Computed values

Compound; Space group; System; Theory; Remark; Result
Ge; Fd-3m, cubic; under uniaxial tension along [221], all other stress components relaxed; r2SCAN; -; d(Ge–Ge) (most elongated Ge–Ge bond, tensile strain ε = 27.5%) 3.181 Å
electron-impact fragmentation of IrClBr2 gas into the cation IrClBr⁺ and the atomic anion Br⁻; -; -; PBE0-D3(BJ)//ωB97X-D3(BJ); "not checked against measurements; a ground state's spin is unsure"; thermochemical threshold at 0 K 8.48 eV